Ca4ZrN4 [P-1, No. 2], point defect v_N^0, N-rich
functional: DFT-r2SCAN
defect formation energy: 2.83 eV

CuSbS [Pnma, No. 62], point defect v_Sb^0, Sb-rich
functional: r²SCAN+rVV10
defect formation energy: 0.73 eV